With mBEEF, we obtain for Al5N2P2Sb [I-4m2] (remark: doubtful) a density of states N(E) averaged over approximately EF ± 0.2 eV of 0.147 states/eV per atom.